Computed values

| crystal | symmetry | system | method | remark | log10 of the solubility in Br atoms per host atom (100 °C) | log10 of the solubility in Br atoms per host atom (400 °C) | log10 of the solubility in Br atoms per host atom (800 °C) |
|---|---|---|---|---|---|---|---|
| ZrN | Fm-3m | interstitial Br, Br takes a site of N and pushes that atom out, under 1 bar of Br2, if no compound forms | r²SCAN | not checked against measurements; the small cell strains the interstitial, raising its energy | -125.0 | -71.3 | -46.4 |
| Al₃Sc | Pm-3m | point defect Brᵢ, Br kicks out one Al and occupies its site, Br₂ partial pressure of 1 bar, neglecting compound formation | RPBE on rescaled r2SCAN geometries | not checked against measurements | -61.0 | -35.5 | -23.6 |
| OsAl | Pm-3m | point defect Brᵢ, HBr/H₂ atmosphere at 1 bar per gas, in the absence of compound formation | r²SCAN | not checked against measurements; the small cell strains the interstitial, raising its energy | -125.5 | -72.0 | -47.1 |